Q: What does HSE06 give for PdGeS3 (space group Cmc21)?
A: The computed single-layer band gap is 1.86 eV.

Task: estimate the r²SCAN with HSE06 band edges result for a vacancy on the strontium sublattice (VSr) in BaSr2MgSi2O8 (space group P-3m1) (remark: further charges may be stable).
Answer: (-/2-) charge transition level above the VBM 1.67 eV and (-/2-) charge transition level below the CBM 4.99 eV

Task: estimate the r²SCAN with HSE06 band edges result for the oxygen self-interstitial (O_i) in orthorhombic perovskite SrSnO3 (space group Pnma) (remark: further charges may be stable).
Answer: number of unpaired electrons in the +1 charge state 1, number of unpaired electrons in the 0 charge state 0.00 and number of unpaired electrons in the -2 charge state 0.00

Q: What does PBE0 give for Sc on Hf's site next to Ta on Hf's site in HfO2 (space group Pca21)?
A: The complex binding energy (energy cost of separating the pair) for Sc_Hf^0 + Ta_Hf^+ ⇌ (Sc_Hf-Ta_Hf)^+ is 0.10 eV, the complex binding energy (energy cost of separating the pair) for Sc_Hf^- + Ta_Hf^+ ⇌ (Sc_Hf-Ta_Hf)^0 is 0.25 eV, the complex binding energy (energy cost of separating the pair) for Sc_Hf^- + Ta_Hf^0 ⇌ (Sc_Hf-Ta_Hf)^- is 0.08 eV and the complex binding energy (energy cost of separating the pair) for Sc_Hf^- + Ta_Hf^- ⇌ (Sc_Hf-Ta_Hf)^2- is -0.14 eV.

Q: What does HSE06 give for the (02-21) surface of Ca3NiMnO6 (space group R-3c) (O termination above CaNiO (out of CaNiO2) and O, from the bulk band edges)?
A: The electron affinity χ is 2.16 eV.

Task: estimate the HSE06 result for a sulfur-on-aluminum antisite (SAl) in CuAu-ordered CuAlS2.
Answer: (0/-) charge transition level above the VBM 0.83 eV, (0/-) charge transition level below the CBM 1.93 eV, (-/2-) charge transition level above the VBM 1.50 eV, (-/2-) charge transition level below the CBM 1.26 eV, (2-/3-) charge transition level above the VBM 2.32 eV and (2-/3-) charge transition level below the CBM 0.43 eV

Q: What does HSE06 give for the titanium-vacancy pair (TiHf–VSi) in HfSiO4 (space group I41/amd) (remark: the host may rearrange around Ti_Hf–v_Si(+1); a lower state of Ti_Hf–v_Si(+1) may be missing; Ti_Hf–v_Si can rearrange into a lower defect; v_Si(0) can rearrange into a lower defect; v_Si can rearrange into a lower defect)?
A: The complex binding energy (energy cost of separating the pair) for Ti_Hf^+ + V_Si^0 ⇌ (Ti_Hf-V_Si)^+ is 2.99 eV.

Task: estimate the r²SCAN with HSE06 band edges result for selenium at the arsenic position (SeAs) in Ca3Ge2As4 (space group P21/c) (Wyckoff 4e, x = 0.0, y = 0.56, z = 0.75) (remark: further charges may be stable).
Answer: (+/-) charge transition level above the VBM 1.02 eV and (+/-) charge transition level below the CBM 0.20 eV

Q: What does r²SCAN+rVV10 with HSE06 band edges give for Cd on Te's site in MgCd2Te3 (space group Cc) (site 4a at 0.38 0.42 0.13) (remark: further charges may be stable)?
A: The (2+/0) charge transition level above the VBM is 1.02 eV and the (2+/0) charge transition level below the CBM is 1.13 eV.

Task: estimate the r²SCAN with HSE06 band edges result for beryllium at the boron position (BeB) in Li3BS3 (space group Pnma).
Answer: emission linewidth at 300 K for electron capture by the 0 charge state 0.61 eV

Q: What does r2SCAN give for the (011) surface of ordered W0.25Mo0.75 (space group Immm) (Mo termination above Mo and W)?
A: The vacuum work function is 3.81 eV.

Q: What does HSE06 give for F on O's site next to interstitial H in cubic Sc2O3 (space group Ia-3)?
A: The (2+/0) charge transition level above the VBM is 3.49 eV, the (2+/0) charge transition level below the CBM is 2.20 eV, the (0/-) charge transition level above the VBM is 5.53 eV, the (0/-) charge transition level below the CBM is 0.17 eV, the (-/2-) charge transition level above the VBM is 5.60 eV and the (-/2-) charge transition level below the CBM is 0.10 eV.

Q: What does HSE06 give for fluorine at the oxygen position (FO) in ordered Sr0.5Ca0.5O (space group I41/amd) (remark: further charges may be stable)?
A: The (+/0) charge transition level above the VBM is 5.00 eV and the (+/0) charge transition level below the CBM is 0.02 eV.

Q: What does r2SCAN give for the (021) surface of Cu3VTe2Se2 (space group Cmm2) (ending in V over Se, from the bulk band edges)?
A: The IP is 4.33 eV.

Q: What does HSE06 give for migration of the zinc interstitial in Si3N4 (space group P63/m) (β-phase, neutral charge state)?
A: The migration energy along [0 0 1] is 0.02 eV.

Task: estimate the r²SCAN+rVV10 result for MnPdTe2 (space group R3m).
Answer: ΔE_f -0.37 eV per atom